Q³ α-cristobalite SiO2(101) surface (4.9 SiOH nm⁻²), band of the symmetric Si-O stretch of O bonded to two Si (mixed with the symmetric Si-C stretch of CH3 bonded to Si; motion of the slab's own bonds; one mode per cell) at the reacting site after the step O-H* + SiMe2(NMe2)2 → O-SiMe2(NMe2)* + HNMe2, 1.6 nm² cell / PBEsol (remark: not checked against measurements; the product may have lower forms; less sure, as it couples to atoms that were held) / out-of-plane IR intensity per cell: 1.5 km/mol